Formula, Space group, System, Theory, Remark, Result, experimental value
HfCo2NiSi4, Pm, -, PBE, -, theoretical band gap 0.00 eV, -
HfZr2Ni3Al3, Amm2, biaxially strained by +4.5% in the (001) plane, PBE, -, volume 16.7 Å³/atom, -
ordered Si0.5Ge2.5P4, Cc, -, PET-OMat-S+D3(BJ) (machine-learned potential), -, shear modulus (Hill average) 26.93 GPa; Young's modulus (Hill average) 67.97 GPa, -
Zn4As2Se, P-6m2, -, MACE-MPA-0 (machine-learned potential), -, formation energy -0.21 eV/atom, -
NaLaHf2Se6, Amm2, on the lattice of NaLaHf2S6, PBE, -, mean distance to the nearest neighbour 2.655 Å; mean distance from the Se site to its 2 nearest neighbours 2.538 Å, -
MgZnW2O8, P2, biaxially strained by +3% in the (001) plane, PBE+U, -, electron effective mass 1.45 m_e, -
LaPb3, Pm-3m, -, PET-OMat-S (machine-learned potential), -, shear modulus (Hill average) 17.79 GPa; Young's modulus (Hill average) 47.06 GPa; elastic constant C11 64.54 GPa; elastic constant C12 34.15 GPa; elastic constant C44 19.76 GPa, -
ScCu3In2O6, C2/m, -1.5% uniaxial strain parallel to [100], PBE, -, "energy relative to the unstrained cell 1.795 meV/atom; uniaxial stress, positive in tension -2.650 GPa", -
ordered Sc0.5Al0.5N, P3m1, -, PET-OMat-S (machine-learned potential), -, volume 12.6 Å³/atom, -
ordered CdS0.5Se0.5, P4/mmm, -0.8% uniaxial strain parallel to [001], PBEsol+D3, -, volume 20.8 Å³/atom, -
CuSnO2, -, "two-dimensional crystal, +2% uniaxial strain along the shortest lattice vector, other dimensions fixed", PBE, doubtful, density of states within about 0.2 eV of the Fermi level 0.244 states/eV per atom, -
defect chalcopyrite CdGa2Te4, -, -, AM05, -, theoretical band gap 1.14 eV, -
ordered Cd0.5Zn0.5O, P3m1, -, PBE+U, -, lowest optical phonon at the zone centre (negative if imaginary) 67.21 cm⁻¹, -
AuBi4, P4/nbm, on the lattice of PtBi4, PBE, -, density of states at the Fermi level 0.528 states/eV per atom, -
ordered ZrS1.5Se0.5, -, "two-dimensional crystal, in-plane εxx = εyy = -0.8%", PBEsol, -, ionization potential 6.58 eV, -
HFeO2, C2/c, -, PBEsol, -, formation energy -1.20 eV/atom, Fe2O3(H2O) (phase not stated): formation enthalpy -267.2 kcal/mol (298 K)